First-principles data

BeZrO3 (space group R-3c), temperature: 300 by DFT (r2SCAN) → lattice thermal conductivity in its best direction at 300 K by the Boltzmann equation in r2SCAN 13.89 W/(m K), mean lattice thermal conductivity with one isotope of each element at 300 K by the Boltzmann equation in r2SCAN 13.95 W/(m K), share of the heat-carrying phonons' scattering that is by four-phonon collisions at 300 K by the Boltzmann equation in r2SCAN 3.9 %, free path beyond which half of the heat is carried at 300 K by the Boltzmann equation in r2SCAN 44.4 nm, lattice thermal conductivity along a at 300 K by the Boltzmann equation in r2SCAN 13.89 W/(m K), lattice thermal conductivity along b at 300 K by the Boltzmann equation in r2SCAN 13.89 W/(m K)
Bi2TeS2 (space group R3m) by r2SCAN+rVV10 → lattice thermal conductivity in its best direction at 300 K by the Boltzmann equation in r2SCAN 2.12 W/(m K)